Computed values

Sc8C3N [R-3m], (01-12) surface, ending in Sc4CN over Sc4C2 and, on the other side, ending in Sc4C2 over Sc4CN
functional: DFT (r2SCAN)
mean surface energy: 1.23 J/m²
mean tensile surface stress averaged over directions: 1.5 N/m